Simulation summary

At the LDA level, S (P3121) shows a shear modulus (Hill average) of 11.18 GPa, a Young's modulus (Hill average) of 28.80 GPa, an elastic constant C11 of 20.14 GPa, an elastic constant C12 of 9.20 GPa and an elastic constant C13 of 21.56 GPa. Experimentally, S (Fddd) has a Young's modulus of 19.4 GPa. Experimentally, S (amorphous, glassy) has a shear modulus of 2.1 GPa (273 K).